Computed values

| compound | symmetry | system | functional | surface energy [J/m2] |
|---|---|---|---|---|
| Sr3Ca(O2)4 | I4/mcm | (001) surface | DFT-r2SCAN | 0.37 |
| ordered Cd0.5Zn0.5In2Se2S2 | Pm | (001) surface | r2SCAN+rVV10 | 0.18 |
| rhombohedral LaAlO3 | R-3c | (10-14) surface | DFT-r2SCAN | 1.50 |
| TiWRe2 | Fm-3m | (221) surface | DFT-PBEsol | 3.72 |